Computed values

monoclinic TaMoS4 (Pc, #7) by PBEsol+DMFT -> largest local d moment surviving at long times in the paramagnet 0.138 μB, maximum instantaneous local moment of a d shell 1.747 μB, quasiparticle mass enhancement 1.069
monoclinic FePt3Ga(001) (C2/c, #15), 8.7 Å film by PBEsol+DMFT -> largest local d moment surviving at long times in the paramagnet 2.933 μB, maximum instantaneous local moment of a d shell 3.054 μB
hexagonal YFeCo3B (P6/mmm, #191) by PBEsol+DMFT -> largest local d moment surviving at long times in the paramagnet 2.190 μB, maximum instantaneous local moment of a d shell 2.541 μB
RbRuF6 (R-3m) by PBEsol+DMFT -> largest local d moment surviving at long times in the paramagnet 2.597 μB, maximum instantaneous local moment of a d shell 2.829 μB
tetragonal BaRh2Zn2 (I4/mmm, #139) by PBEsol+DMFT -> largest local d moment surviving at long times in the paramagnet 0.043 μB, maximum instantaneous local moment of a d shell 0.985 μB
tetragonal Mn2FeGeN (I4/mcm, #140), substitutional Si on the Ge site (Si_Ge), 1 in 8 by PBEsol+DMFT -> largest local d moment surviving at long times in the paramagnet 0.961 μB, maximum instantaneous local moment of a d shell 2.180 μB
monoclinic LiFeAs2O7 (C2, #5), substitutional Bi on the As site (Bi_As), 1 in 6 by PBEsol+DMFT -> largest local d moment surviving at long times in the paramagnet 4.680 μB, maximum instantaneous local moment of a d shell 4.711 μB
BaCoSO (P21/m) by PBEsol+DMFT -> largest local d moment surviving at long times in the paramagnet 2.812 μB, maximum instantaneous local moment of a d shell 2.850 μB